Crystal; Symmetry; Case; Functional; Remark; Result
PtAgCuAl; Pmmm; sheared by +0.75% between the [010] and [100] axes; DFT (LDA); -; "density of states within about 0.2 eV of the Fermi level 0.367 states/eV per atom; mean Fermi velocity 7.082 10⁵ m/s; energy relative to the unstrained cell 0.277 meV/atom; shear stress 0.838 GPa"
Li4NiN2; Immm; -; DFT-PBEsol; not the ground state; theoretical band gap 0.00 eV
Sc4RhCo2Hg; R-3m; (0001) biaxial strain, ε = -1.2%; DFT (r2SCAN); doubtful; "energy relative to the unstrained cell 2.989 meV/atom; mean in-plane stress, positive in tension -2.313 GPa"
In4PAsSb2; C2; -; DFT (r2SCAN); -; "density 5.436 g/cm³; mean distance to the nearest neighbour 2.651 Å"
SrLa2Al2Ge4; P-1; C2/m-ordered; DFT (r2SCAN); -; "density 5.497 g/cm³; mean distance to the nearest neighbour 2.744 Å"
TlICl6; R-3m; -; DFT-PBEsol; -; theoretical smallest direct gap 2.203 eV
ZnCN2 (zinc carbodiimide); R-3m; -; HSE12; -; "onset of strong absorption (10 per μm) 5.824 eV; reflectance at 589 nm 12.49 %; refractive index at 589 nm 2.093; extinction coefficient at 589 nm 0.000; refractive index at 193 nm 3.049; extinction coefficient at 193 nm 1.435"
WTeO6; P-3; -; hybrid DFT (HSE06); -; "onset of strong absorption (10 per μm) 3.741 eV; reflectance at 589 nm 17.29 %; refractive index at 589 nm 2.424; extinction coefficient at 589 nm 0.000; refractive index at 193 nm 1.663; extinction coefficient at 193 nm 1.359"